Calculated properties

Ca2AgAu3Ge2S8 in P2; HSE06; calculated energy gap 1.8 eV
Ca2 Rh1 in I4/mcm, #140, (100) slab, 10.4 Å film; PBEsol; calculated energy gap 0.0 eV
Al5 Hf1 Ni1 in P4/mmm, #123; HSE06; calculated energy gap 0.0 eV
Co6 Ni1 Ti1 in Fm-3m, #225; PBEsol+DMFT; calculated energy gap 0.0 eV
Co2Pd2Ni5, (100) film, about 10 Å thick (on the ordered crystal's own axes), with Fe for the outermost Co; HSE06; calculated energy gap 0.0 eV
Au1 Li1 P2 in C2/m, #12, (010) slab, 14.5 Å film; PBEsol; calculated energy gap 0.0 eV
Pt4 Rh1 in I4/m, #87, (110) slab, 13.1 Å film; SOGGA; calculated energy gap 0.0 eV
O1 Sn2 Ti6 in Fm-3m, #225, (111) slab, 4.8 Å film; r2SCAN+D3(BJ); calculated energy gap 0.0 eV
Fe3 Ga1 N4 in P-43m, #215; PBEsol+DMFT; calculated energy gap 0.0 eV
MgCuAgI4 in I-4; HSE06; calculated energy gap 3.3 eV
Pd2Au4In3, (001) film, about 8 Å thick (on the ordered crystal's own axes), with Ag for the outermost In; HSE06; calculated energy gap 0.0 eV
Fe4Al3Si in P4/mmm; MS0; calculated energy gap 0.0 eV